Calculated properties

* HNiOCl (Cm, No. 8): r²SCAN largest spin moment on one atom 1.624 μB